DFT results

compound  space group  case  functional  remark  result
ZrCp(NMe2)3 adsorbed on Si(100)-(2×1), with one NH2 and one H on each dimer, and every NH2 on the same side of the row  -  coverage 0.85 per nm², intact  ωB97M-V//r2SCAN+rVV10  not checked against measurements  adsorption energy (negative if bound) -0.87 eV
α-Al2O3  R-3c  vacancy of O next to a vacancy of O, charge -1, spin 1/2, about Ci symmetry, nucleus: Al with 6 O at 1.84 to 1.98 Å, 5.52 Å from the atom with the most spin, mean of 2 alike  r2SCAN on HSE06 geometries  the isotropic part lacks core polarization  isotropic ²⁷Al hyperfine coupling a 17.1 MHz; axial ²⁷Al hyperfine coupling b (A∥ = a + 2b) 0.66 MHz